First-principles data

## the Si adatom on Si/Zr-terminated CrB-type ZrSi(001), ideal cut
PBEsol + transition-state theory with r2SCAN vibrations results
remark: the same calculation in r2SCAN missed its lab check on pure metals' adatoms; this ideal face wouldn't be stable in equilibrium
log₁₀(D_∥ / cm² s⁻¹) of the defect at 300 °C, parallel to [100]: -11.5

## O adatom on the Si-terminated (110) surface of Mo5Si3
rev-vdW-DF2 results
Bader net charge Q_ads: -1.34 e
work function change upon adsorption at one adsorbate per 1.01 nm²: 0.03 eV
largest harmonic frequency of the adsorbed species: 494 cm^-1

## gas-phase dissociation AsH2Et → AsHEt + H
r2SCAN-D4//ωB97X-D3(BJ) results
remark: not checked against measurements
BDE at 0 K: 3.03 eV

## clean (111) surface of copper, reaction HfCp(NMe2)3 → C11H22HfN3* + H* (by C-H scission; HfCp(NMe2)3 = (cyclopentadienyl)tris(dimethylamido)hafnium) at a full inhibitor layer of diethyl sulfide (bound by Et2S → C4H9S* + ½ H2; 2.7 per nm²), cell footprint 1.48 nm²
r2SCAN+rVV10 results
remark: not checked against measurements; an unconfirmed saddle
ΔE_TS (vs. separated reactants): 0.69 eV
activation barrier from the adsorbed state: 1.43 eV
change in transition-state energy on inhibition, inhibited minus uninhibited, most favourable site on each surface: 1.34 eV